According to PBE+D3(BJ), ordered InSe0.75S0.25 (Cm) (+3% (100) biaxial strain) has an energy relative to the unstrained cell of 11.17 meV/atom and a mean in-plane stress, positive in tension of 2.002 GPa.